First-principles data

Crystal  Symmetry  Case  Functional  Remark  Result
orthorhombic Bi3InS2SeTe3  Imm2, no. 44  -  GGA-PBEsol  -  DOS near EF (about ±0.4 eV) 0.480 states/eV per atom
tetragonal InAuNi2  P4/mmm, no. 123  neutral indium on the gold site (In(Au)), 32-atom supercell  GGA-PBEsol  doubtful: the average over energy may be far from the value at the Fermi level itself, and can even change the other way  DOS near EF (about ±0.4 eV) 0.450 states/eV per atom
cubic Al7Cr  Fm-3m, no. 225  neutral interstitial nitrogen atom (N(i)), 32-atom supercell  PBEsol+SOC  -  DOS near EF (about ±0.4 eV) 0.480 states/eV per atom; highest spin magnetic moment among all atomic sites 2.648 μ_B; max. abs. orbital moment on a single atom 0.012 μ_B
trigonal Al3MoW2N6  P3m1, no. 156  -  HSE  -  DOS near EF (about ±0.4 eV) 0.186 states/eV per atom; near-EF spin polarization -26.92 %; highest spin magnetic moment among all atomic sites 0.384 μ_B
cubic yttrium iridate (Y2Ir2O7)  Fd-3m, no. 227  -  AM05  -  DOS near EF (about ±0.4 eV) 0.428 states/eV per atom
monoclinic Al3Ru6NbTi2  C2/m, no. 12  neutral aluminum on the titanium site (Al(Ti)), 24-atom supercell  GGA-PBEsol  -  DOS near EF (about ±0.4 eV) 0.661 states/eV per atom
tetragonal CuSrO2  -  chromium replacing copper (Cr(Cu)), 1 out of 8  r²SCAN  doubtful  DOS near EF (about ±0.4 eV) 0.139 states/eV per atom
tetragonal BiAg2BaAs  P4/nmm, no. 129  -  r²SCAN  -  DOS near EF (about ±0.4 eV) 0.254 states/eV per atom
tetragonal MnPdSrGe2  I-4m2, no. 119  -  vdW-DF-C09  -  DOS near EF (about ±0.4 eV) 0.538 states/eV per atom; near-EF spin polarization 12.58 %; highest spin magnetic moment among all atomic sites 3.310 μ_B
cubic AgW3  Pm-3m, no. 221  -  HSE12s  -  DOS near EF (about ±0.4 eV) 0.444 states/eV per atom
monoclinic AlGaIn4Sb6  C2, no. 5  tin replacing indium (Sn(In)) (site 1 of 4), 1 out of 12  HSE  -  DOS near EF (about ±0.4 eV) 0.356 states/eV per atom
NiAu2Zn  P4/mmm  neutral Au-on-Ni antisite, 32-atom cell  r²SCAN  -  DOS near EF (about ±0.4 eV) 0.315 states/eV per atom
monoclinic Co2Nb2TiHfSi4  Cm, no. 8  -  GGA-PBEsol  -  DOS near EF (about ±0.4 eV) 0.611 states/eV per atom; HfNbCoSi2–TiNbCoSi2 mixing energy (C2/m endmembers as reference) 3.933 meV atom⁻¹
tetragonal InZnPt2Sr  I-4m2, no. 119  neutral platinum vacancy (V(Pt)), 25-atom supercell  r²SCAN+SOC  -  DOS near EF (about ±0.4 eV) 0.431 states/eV per atom
monoclinic BiSn7Ni6  Pm, no. 6  lead replacing tin (Pb(Sn)) (site 5 of 7), 1 out of 14  GGA-PBEsol  -  DOS near EF (about ±0.4 eV) 0.453 states/eV per atom
rhombohedral TaTi4Hf3N8  R-3m, no. 166  neutral titanium on the hafnium site (Ti(Hf)), 32-atom supercell  GGA-PBEsol  -  DOS near EF (about ±0.4 eV) 0.394 states/eV per atom
Nb4B2SnGe  P-6m2  neutral Sn-on-Ge antisite, 32-atom cell  r²SCAN  -  DOS near EF (about ±0.4 eV) 0.453 states/eV per atom
tetragonal Ni2IrGe  P4/mmm, no. 123  -  GGA-PBEsol  -  DOS near EF (about ±0.4 eV) 0.885 states/eV per atom
trigonal Nb2TaCN2  P3m1, no. 156  -  HISS  -  DOS near EF (about ±0.4 eV) 0.225 states/eV per atom
UAu2Al  Pnma  Nb substituting for U, 1 in 8  GGA-PBEsol  not the ground state  DOS near EF (about ±0.4 eV) 1.686 states/eV per atom; near-EF spin polarization 68.88 %; net spin magnetization integrated over the cell 16.55 μ_B; highest spin magnetic moment among all atomic sites 2.116 μ_B
Ba2NiP  R3m  Sr substituting for Ba (site 2 of 2), 1 in 14  GGA-PBEsol  -  DOS near EF (about ±0.4 eV) 0.665 states/eV per atom
monoclinic Ni5Ir3Si8  Cm, no. 8  neutral nickel vacancy (V(Ni)) (next to 2 Ir, 2 Ni and 6 Si), 32-atom supercell  LDA  -  DOS near EF (about ±0.4 eV) 0.266 states/eV per atom
hexagonal AlBaGe  P63/mmc, no. 194  neutral barium self-interstitial (Ba(i)), 48-atom supercell  HSE03  -  DOS near EF (about ±0.4 eV) 0.370 states/eV per atom
trigonal Al3Cu3Ir2  P3m1, no. 156  neutral iridium vacancy (V(Ir)) (next to 4 Al and 7 Cu), 32-atom supercell  optB88-vdW  -  DOS near EF (about ±0.4 eV) 0.388 states/eV per atom